Simulation summary

With r2SCAN, we obtain for rhombohedral Sc4NiRu2In (R-3m) a 400–700 nm absorption cross section per volume of a sphere in water in the small-particle limit of 15 μm²/μm³ and a 700–1350 nm absorption cross section per volume of a sphere in water in the small-particle limit of 8.1 μm²/μm³.